Computed values

Calculations on glassy yttrium aluminum oxynitride (Al/(Y+Al) = 0.21, N/(N+O) = 0.07) with r2SCAN+rVV10 (remark: a learned potential made the glass; this method failed its lab check; its conductivities tend to be low) yield a Allen-Feldman thermal conductivity at 300 K of 0.900 W/(m K) and a thermal diffusivity at 300 K of 0.391 mm²/s.

Calculations on amorphous Si52Y29K13Ca6 oxide with r2SCAN+rVV10 (remark: a learned potential made the glass; this method failed its lab check; its conductivities tend to be low) yield a Allen-Feldman thermal conductivity at 300 K of 0.662 W/(m K) and a thermal diffusivity at 300 K of 0.336 mm²/s.